Calculations on PdNi$_{4}$ intermetallic (C2/m) with PET-OMat-S (machine-learned potential) yield an isotropic shear modulus μ (Hill approximation) of 75.77 GPa, a Young's modulus (Voigt–Reuss–Hill average) of 201.0 GPa, a ν (Hill average) of 0.327, a longitudinal wave speed c$_{L}$ in a polycrystal of 5.530 km s⁻¹, a polycrystalline transverse sound velocity of 2.806 km s⁻¹ and a θ$_{D}$ from the mean sound velocity of 411.6 K.

Calculations on ordered Cs$_{0.5}$K$_{0.5}$TiO$_{6}$I (C2) with hybrid DFT (HSE06) (remark: doubtful: it includes the strain energy of another functional's geometry) yield an excess enthalpy over a mechanical mixture of P312 CsTiO$_{6}$I and P312 KTiO$_{6}$I of 8.920 meV/atom.

Calculations on YRhPO(101) surface (P4/nmm) (10.5 Å film) with DFT (PBEsol) yield a work function φ of 4.51 eV.

With MACE-MPA-0 (machine-learned potential), we obtain for ordered Sr$_{0.5}$Ca$_{0.5}$BiO$_{3}$ (R3) (remark: doubtful: this method may have relaxed the cell to another structure than the given one) a V/N of 15.9 Å^3/atom.

Calculations on the (100) surface plane of disodium cyanamide (Na$_{2}$CN$_{2}$) (C2/m) (9.5 Å film) with DFT (PBEsol) yield a conduction band minimum below the vacuum level of 1.74 eV.

Calculations on Nb substituting for Ta in TaRhSi (Pnma) (1 in 8) with DFT (r2SCAN) (remark: doubtful: the average over energy may be far from the value at the Fermi level itself, and can even change the other way) yield an electronic density of states near the Fermi level (within about 0.4 eV) of 0.308 states/eV per atom.

With DFT (r2SCAN), we obtain for Ru$_\text{Fe}$ in FePd$_{7}$ intermetallic (Fm$\bar{3}$m) (1 in 4) a substitution energy E$_{sub}$ of 1.27 eV.

Calculations on B$_\text{i}^{0}$ in NiGeP$_{3}$ (Cc) (30-atom cell, from the pure elements) with hybrid DFT (HSE06) (remark: doubtful: it includes the strain energy of another functional's geometry) yield a ΔE$_{f}$ of 2.22 eV.

With mTASK, we obtain for the (110) surface plane of rhenium gallium silicide (ReGaSi) (P4/nmm) (4.5 Å film) (remark: doubtful) a work function φ of 4.00 eV.

With HSE12+SOC, we obtain for the (100) surface of Cs2PdS2 (Cmc21) (5.5 Å film) (remark: doubtful: so small a gap may close between the k-points) a computed band gap of 0.09 eV.

With TASK, we obtain for SbSe$_{2}$ (C2/m) a computed smallest direct gap of 1.533 eV.

With DFT (r2SCAN), we obtain for the (101) surface plane of Mg$_{2}$Y$_{3}$Sc intermetallic (P4/mmm) (3.5 Å film) a γ$_{surf}$ of 1.18 J/m2.